Calculated properties

## layered antiperovskite Na4OI2(001) covered by cubic CaSe(100)
r2SCAN+rVV10 results
W_sep: 0.23 J/m^2
shortest film–substrate distance: 3.35 angstrom
dipole potential step across the interface: 0.21 eV

## H-terminated diamond(001)/VCoSi interface
r2SCAN with HSE06 band edges results
remark: this method failed its lab check
n-SBH: 4.92 eV
p-SBH: 0.37 eV

## hexagonal CuScO2(11-20) covered by tetragonal InGaAs2(001) [zincblende (100)]
r2SCAN+rVV10 results
W_sep: 1.06 J/m^2
shortest film–substrate distance: 1.96 angstrom
dipole potential step across the interface: 1.67 eV

## N-terminated diamond(001)/Ti2In5 interface
r2SCAN with HSE06 band edges results
remark: this method failed its lab check
n-SBH: 3.58 eV
p-SBH: 1.71 eV

## monoclinic As2Te3(100) covered by rock-salt PaAs(100)
r2SCAN+rVV10 results
shortest film–substrate distance: 3.07 angstrom
dipole potential step across the interface: -0.79 eV

## KNbO3/CaZr0.75Ti0.25O3 on YScO3(001)
a dielectric-dependent hybrid + spin-orbit coupling results
valence band offset ΔEv (positive if lower in the second layer): 0.370 eV
theoretical bandgap of the first layer: 2.945 eV
theoretical bandgap of the second layer: 5.018 eV

## CuZn(110) deposited on WB(112)
r2SCAN+rVV10 results
W_sep: 3.16 J/m^2
Wad (capped at 2γ_metal): 3.16 J/m^2
angle of contact: 17 deg
interfacial distance: 1.86 angstrom

## cubic GaAs(100)/cubic AlAs(100), fit 2
r2SCAN+rVV10 with dielectric-dependent hybrid r2SCAN band edges results
remark: this method missed its lab check
conduction band offset ΔEc (positive if lower in the substrate): -0.24 eV
experiment: the interface of GaAs with AlAs: conduction band offset = 0.29 eV (AlAs's edge is the higher, 300 K)